DFT results

## BiSbSTe2 (Cm)
PET-OMAD-S+D3(BJ) (machine-learned potential) results
cell volume per atom: 27.9 Å3/atom

## Ta2Nb3N5 (P-6m2)
mBEEF results
ΔE_f: -1.19 eV/atom

## L10 PdMn (P4/mmm), biaxially strained by -0.5% in the (001) plane
LAK results
net spin moment: 0.00 μ_B/atom

## AlGa3AsN3 (Pm)
MACE-MPA-0 (machine-learned potential) results
cell volume per atom: 14.1 Å3/atom

## Ru3Ti2Sb2 (R3m)
r2SCAN results
remark: without LO-TO splitting
highest optical phonon frequency at Γ: 271 1/cm

## Sr4SSe3 (R-3m)
r2SCAN+D3(BJ) results
ΔE_f: -2.45 eV/atom

## Al3CuNiCo (P3m1)
EAM (force field) results
remark: without LO-TO splitting
highest optical phonon frequency at Γ: 297 1/cm

## AgAu4Hf (C2/m)
optB88-vdW results
remark: doubtful: it includes the strain energy of another functional's geometry
ΔE_f: -0.32 eV/atom

## W2CSi (Imm2)
HSE03 results
calculated energy band gap: 0.00 eV

## Zn6Au2CuNb3 (Cmmm)
HSE06 results
calculated energy band gap: 0.00 eV

## gamma-gallium selenide (R3m)
PET-OMAD-S+D3(BJ) (machine-learned potential) results
ΔE (vs. P63/mmc phase): -0.89 meV per atom

## B19 WIr (Pmma), +1.5% biaxial strain in the (100) plane, other dimensions held
SCAN results
density of states N(E) averaged over approximately E_F ± 0.2 eV: 0.589 states/eV per atom
mean carrier speed at the Fermi energy: 5.853 10⁵ m/s
strain energy: 17.06 meV per atom
half-trace of the in-plane stress tensor (compression negative): 12.58 GPa